At the r2SCAN+rVV10 level, the (001) face of selenious anhydride (P4_12_12) (remark: perhaps lowered by a distortion) shows a surface energy σ of 0.36 J m-2.
According to r2SCAN+rVV10, the (010) surface of CoGeTe (Pbca) (no spin) has a surface energy σ of 1.11 J m-2.
At the r2SCAN+rVV10 level, the (301) face of Cs2MgGeTe4 (I-42m) shows a surface energy σ of 0.35 J m-2.
According to r2SCAN+rVV10, the (201) face of IrPSe (P2_13) has a surface energy σ of 2.02 J m-2.